Computed values

[r²SCAN] amorphous In-Zn-O with In:Zn = 1:3, O atom (bonded to 1 In and 3 Zn; 3.62 Å from the defect) at an O vacancy holding two H (charge +2; as one H on metal and a hydroxyl; the missing O was bonded to 1 In and 3 Zn; nearest metals Zn at 1.9 Å, Zn at 1.9 Å, In at 2.4 Å, Zn at 2.5 Å and Zn at 3.0 Å) (remark: such values missed their lab check; a learned potential made the glass): ¹⁷O C_Q = 1.01 MHz, EFG asymmetry parameter η = 0.88
[r2SCAN+rVV10] (2×2) phase of fcc-site O on Ir(111) at 1/4 ML coverage, surface Ir atom (bonded to O and 9 Ir, and to In of the adsorbate; 1.2 Å below the adsorbate-free surface's top heavy atom; one of 3 alike) beside reacted InMe3 (split into CH3In (on Ir) and 2 × CH3 (on Ir)), at a coverage of 0.98/nm² (remark: other products may be lower): interatomic distance between bonded Ir and O atoms = 2.07 angstrom, shortest Ir–Ir bond length = 2.69 angstrom, maximum bond distance r_max(Ir–Ir) = 2.78 angstrom, interatomic distance of the Ir-In bond (substrate to adsorbate) = 2.69 angstrom
[r2SCAN-D4/SMD//B3LYP-D4] Si nitride Si-N bond cleavage by NH₂O⁻ (Si(OH)₃-N(SiH₃)₂ cluster, aqueous phase), extra explicit waters: 3, etchant: 1 M, mechanism: associative (remark: this method missed its lab check; the change with temperature is unreliable; ωB97M-V's Si-N barriers are far below those from measured etch rates): base-10 logarithm of the per-bond Eyring rate in s⁻¹ at 80 °C and an etchant concentration of 1 mol L⁻¹ = 2.2
[BEEF-vdW on rescaled rev-vdW-DF2 geometries] Ru(10-10) with one Ru atom 3.0 Å below the surface replaced by O, optimized geometry has O off its nominal site (remark: the same calculation in rev-vdW-DF2 missed its lab check on pure metals): E_sub (O from H₂O(g) − H₂(g), Ru to Ru(s)) = 3.76 eV, solute segregation energy (zero at the corresponding site 4.6 Å deep, negative where this site is more stable) = -0.04 eV
[r2SCAN+rVV10] wz-AlN with a cation-site B concentration of 12.5%, relaxed lattice parameters and positions (zero stress), one Al₄₂B₆N₄₈ SQS, no configurational averaging (remark: the same calculation in HSE06 missed its lab check): calculated bandgap (counting any defect levels) = 4.98 eV
[HSE06 on r2SCAN+rVV10 geometries] freestanding (110)-oriented HfO₂ thin film 8 cation layers thick, cut from the ferroelectric orthorhombic Pca2_1 phase, polar axis along c, under +3% biaxial strain, clean surfaces (remark: not checked against measurements; the k-mesh can miss a band edge): mean IE of the two faces = 6.83 eV, electron affinity referenced to the mean vacuum level of the two surfaces = 1.51 eV, calculated bandgap (counting any surface states) = 5.31 eV
[HSE06 ΔSCF on r2SCAN+rVV10 geometries] TMS-functionalized α-cristobalite SiO₂(101) with 2.4 O-TMS and 2.4 OH per nm², Sn atom (in C4H12N2Sn, which has no bond to the surface; bonded to 2 N) of reacted Sn(NMe2)4 (split into C4H12N2Sn (with no bond to the surface), C2H6N (on Si) and C3H9N (with CH3 from the slab, with no bond to the surface)), at a coverage of 0.61/nm² (remark: its lab check passed, but had no case like this; one of several forms of this termination; its calibration, in a metal, may not carry over; other products may be lower): BE(Sn 3d5/2) relative to E_vac of the surface prior to adsorption (single-line experimental calibration) = 490.11 eV
[r²SCAN] In-Ga-Zn oxide (amorphous, 10:1:1 metal atomic ratio), In atom (bonded to 5 O at 2.06 to 2.33 Å), pristine structure from quench run 1 (remark: such values missed their lab check, which had only other elements; a learned potential made the glass; the sign means little, as η is near 1): quadrupole coupling constant C_Q of ¹¹⁵In = -321 MHz, EFG asymmetry parameter η = 0.92